compound; space group; case; method; remark; result
bare tungsten(110); -; "reaction [C5H7O2]* + HfCpCl3 → Cl* + [C5H7O2]Hf(C5H5)Cl2* (HfCpCl3 = trichloro(cyclopentadienyl)hafnium) at a full inhibitor layer of acetylacetone (enol) (bound by Hacac → C5H7O2* + ½ H2; 2.7 per nm²), surface cell area 1.48 nm²"; rev-vdW-DF2//r2SCAN+rVV10; not checked against measurements; reaction energy from the separated reactants to the adsorbed products 0.19 eV
orthorhombic NiSi; Pnma, orthorhombic; Ni-vacancy-assisted migration of Ni-site Mn, path: the lowest for long-range travel; RPBE; "a rival form or path lies close; not checked against measurements"; "ΔP_min, lowest principal value of the transition-state elastic dipole tensor less the orientational average of the ground-state one (P > 0 for expansion) 0.5 eV; second-largest eigenvalue of the migration dipole tensor P_sad − ⟨Pgs⟩, ground state averaged over its orientations, positive sign for dilation 4.5 eV; ΔP_max, largest principal elastic dipole of the transition state after subtracting the orientation-averaged ground-state dipole (positive for dilatation of the crystal) 6.6 eV"